Calculated properties

crystal & symmetry & case & theory & remark & result \\
\hline
ZrCo$_6$Ge$_3$Si$_3$ & P$\bar{6}$m2 & under biaxial strain of +1% in the (0001) plane & DFT-PBEsol & - & strain-induced change in total energy 2.851 meV per atom; average in-plane stress (tensile positive) 3.646 GPa \\
Zr$_2$NbN$_3$ & Immm & under biaxial strain of -1.2% in the (001) plane & PET-MAD-S 1.6 (machine-learned potential) & - & strain-induced change in total energy 4.056 meV per atom; average in-plane stress (tensile positive) -4.689 GPa \\
GeSi7 & C2/m & -0.75% biaxial strain in the (010) plane & Tersoff (force field) & - & strain-induced change in total energy 1.393 meV per atom; average in-plane stress (tensile positive) -1.493 GPa \\
ReMo2TaS8 & Pmm2, #25 & -1.5% biaxial strain parallel to (010), zero out-of-plane strain & r2SCAN+D3(BJ) & - & strain-induced change in total energy 7.789 meV per atom; average in-plane stress (tensile positive) -4.609 GPa \\
RbLaAu$_4$O$_8$ & I$\bar{4}$ & under biaxial strain of -2.4% in the (001) plane & DFT-PBEsol & - & strain-induced change in total energy 8.113 meV per atom; average in-plane stress (tensile positive) -3.590 GPa \\
BaCuRuAs$_2$ & I$\bar{4}$m2 & under uniaxial strain of +2% in the [001] direction & SevenNet-0 (machine-learned potential) & - & strain-induced change in total energy 0.748 meV per atom; uniaxial stress σ (positive in tension) 0.573 GPa \\
ordered PbS$_{0.5}$Se$_{0.5}$ & P4/mmm & under biaxial strain of +2.4% in the (001) plane & PET-MAD-S 1.6 (machine-learned potential) & - & strain-induced change in total energy 12.34 meV per atom; average in-plane stress (tensile positive) 2.749 GPa \\
ZnSiN$_2$ & R3m & under uniaxial strain of -2.25% in the [11$\bar{2}$0] direction & DFT-PBEsol & - & strain-induced change in total energy 4.534 meV per atom; uniaxial stress σ (positive in tension) -6.151 GPa \\
ordered In$_{0.5}$Al$_{1.5}$O$_3$ & R3 & under biaxial strain of -1.2% in the (0001) plane & MACE-MPA-0 (machine-learned potential) & - & strain-induced change in total energy 4.100 meV per atom; average in-plane stress (tensile positive) -5.827 GPa \\
NiCu & I4$_1$/amd & under biaxial strain of +1.5% in the (001) plane & EAM (force field) & - & strain-induced change in total energy 2.040 meV per atom; average in-plane stress (tensile positive) 1.792 GPa \\
ordered InP$_{0.5}$As$_{0.5}$ & P$\bar{4}$m2 & under biaxial strain of +1% in the (001) plane & PET-OMAD-S (machine-learned potential) & - & strain-induced change in total energy 1.226 meV per atom; average in-plane stress (tensile positive) 0.728 GPa \\
SnGe$_2$Se$_3$ & Cm & sheared by +1.5% between the [001] and [010] axes & DFT-PBEsol & - & strain-induced change in total energy 0.100 meV per atom; σ$_{shear}$ 0.104 GPa \\
Co$_3$Ni$_2$Si$_{10}$ & R$\bar{3}$m & under uniaxial strain of -2% in the [1$\bar{1}$00] direction & PET-OMat-S (machine-learned potential) & - & strain-induced change in total energy 2.730 meV per atom; uniaxial stress σ (positive in tension) -3.387 GPa \\
GaAl$_2$As$_3$ & P3m1 & under biaxial strain of -1% in the (11$\bar{2}$0) plane & DFT (r2SCAN) & - & strain-induced change in total energy 2.474 meV per atom; average in-plane stress (tensile positive) -1.670 GPa \\
Bi3SbTe6 & R3m & +1% biaxial strain in the (0001) plane & PBE+D3(BJ) & - & strain-induced change in total energy 1.298 meV per atom; average in-plane stress (tensile positive) 0.631 GPa \\
NbNiAl$_2$ & I$\bar{4}$m2 & uniaxial strain ∥ [100]: +2%, transverse dimensions constant & MACE-MPA-0 (machine-learned potential) & - & strain-induced change in total energy 3.324 meV per atom; uniaxial stress σ (positive in tension) 3.522 GPa \\
Pb$_2$TiSnO$_6$ & I4/m & (110) plane strained biaxially by +1%, remaining dimensions unchanged & SevenNet-0 (machine-learned potential) & - & strain-induced change in total energy 3.058 meV per atom; average in-plane stress (tensile positive) 3.628 GPa \\
ordered Sc$_{0.5}$Ga$_{0.5}$N & R$\bar{3}$m & under biaxial strain of -1% in the (0001) plane & DFT-PBE & - & strain-induced change in total energy 3.439 meV per atom; average in-plane stress (tensile positive) -5.021 GPa \\
Sr$_2$RuNbO$_6$ & I4/m & under biaxial strain of -1% in the (001) plane & MACE-MPA-0 (machine-learned potential) & - & strain-induced change in total energy 1.752 meV per atom; average in-plane stress (tensile positive) -2.186 GPa \\
sinoite (Si$_2$N$_2$O) & - & uniaxial strain ∥ [001]: +2%, transverse dimensions constant & PBEsol+D3 & - & strain-induced change in total energy 4.110 meV per atom; uniaxial stress σ (positive in tension) 6.032 GPa \\
ordered CdS$_{0.75}$Se$_{0.25}$ & Amm2 & under uniaxial strain of -1.5% in the [010] direction & Stillinger-Weber (force field) & - & strain-induced change in total energy 1.866 meV per atom; uniaxial stress σ (positive in tension) -1.541 GPa \\
BP & P$\bar{6}$m2 & (0001) plane strained biaxially by +2%, remaining dimensions unchanged & DFT (LDA) & - & strain-induced change in total energy 19.83 meV per atom; average in-plane stress (tensile positive) 9.938 GPa \\
RuNiAl$_2$ & P4/mmm & under biaxial strain of +3% in the (001) plane & PET-OMat-S (machine-learned potential) & - & strain-induced change in total energy 21.68 meV per atom; average in-plane stress (tensile positive) 8.827 GPa \\
ScCu$_3$In$_2$O$_6$ & C2/m & under biaxial strain of +2.4% in the (001) plane & DFT-PBEsol & - & strain-induced change in total energy 8.255 meV per atom; average in-plane stress (tensile positive) 4.209 GPa \\
HfNiGe & F$\bar{4}$3m & under biaxial strain of +2% in the (001) plane & DFT (r2SCAN) & - & strain-induced change in total energy 11.70 meV per atom; average in-plane stress (tensile positive) 5.666 GPa \\
ordered ZnS$_{0.5}$Te$_{0.5}$ & R3m & under biaxial strain of -1.6% in the (0001) plane & DFT-PBEsol & - & strain-induced change in total energy 4.852 meV per atom; average in-plane stress (tensile positive) -2.002 GPa \\
ordered Ge$_{0.5}$Si$_{2.5}$N$_4$ & I$\bar{4}$ & under biaxial strain of +1% in the (110) plane & SevenNet-l3i5+D3(BJ) (machine-learned potential) & - & strain-induced change in total energy 3.177 meV per atom; average in-plane stress (tensile positive) 5.083 GPa \\
ordered SnS$_{1.5}$Se$_{0.5}$ & Imm2 & under biaxial strain of +0.75% in the (001) plane & DFT (r2SCAN) & - & strain-induced change in total energy 0.563 meV per atom; average in-plane stress (tensile positive) 0.531 GPa \\
ordered Ga$_{0.5}$Al$_{0.5}$N & P4/mmm & under biaxial strain of -0.8% in the (001) plane & SevenNet-0 (machine-learned potential) & - & strain-induced change in total energy 0.848 meV per atom; average in-plane stress (tensile positive) -1.864 GPa \\
Sn$_2$GeSiO$_8$ & C2 & under biaxial strain of -1% in the (001) plane & DFT-PBEsol & - & strain-induced change in total energy 0.394 meV per atom; average in-plane stress (tensile positive) -0.084 GPa \\
Fe2CoPd & P4/mmm & -3.6% uniaxial strain along [001] & SevenNet-l3i5 (machine-learned potential) & doubtful: it relaxed to a cell whose proportions differ from the given one's by over 8% & strain-induced change in total energy 3.549 meV per atom; uniaxial stress σ (positive in tension) -1.899 GPa \\
Y$_2$CrMnO$_6$ & P$\bar{6}$m2 & (10$\bar{1}$0) plane strained biaxially by +2.4%, remaining dimensions unchanged & MACE-MPA-0 (machine-learned potential) & - & strain-induced change in total energy 14.95 meV per atom; average in-plane stress (tensile positive) 7.274 GPa \\